Calculated properties

| crystal | space group | method | density of states N(E) averaged over approximately E_F ± 0.4 eV [states/eV per atom] | spin polarization ratio near the Fermi energy [%] | maximum local spin moment [μ_B] |
|---|---|---|---|---|---|
| Sr4Ti4O11 | Pmm2, #25 | HSE06 | 0.152 | 58.60 | 0.278 |